Formula & Symmetry & Case & Functional & W_ad on Mg(0001) (MLIP energies and geometry, not DFT-relaxed) [J m-2] \\
\hline
trigonal Ba2 Br1 La1 N2 & P3̄m1 & partner: Mg(0001) & a learned potential, on a structure that it relaxed and DFT didn't & 0.16 \\
rhombohedral Ca1 Hf1 N2 & R3̄m & partner: Mg(0001), face: (0 0 1) & a learned potential, on a structure that it relaxed and DFT didn't & 0.66 \\